Calculated properties

Within LDA (VWN), LaPtSbO6 [P312] is found to have a theoretical band gap of 2.31 eV.